NbMnB [Fmmm] by PBEsol => electronic DOS in a window of about ±0.2 eV centered on the Fermi energy 0.790 states/eV per atom, spin polarization ratio near the Fermi energy 5.15 %, highest spin magnetic moment among all atomic sites 0.857 Bohr magnetons
Mo4YN5 [P4/mmm, no. 123], uniaxial strain ∥ [001]: -1.5% by PET-OMAD-S (machine-learned potential) => strain energy 1.911 meV/atom, applied uniaxial stress (σ > 0 for tension) -2.242 GPa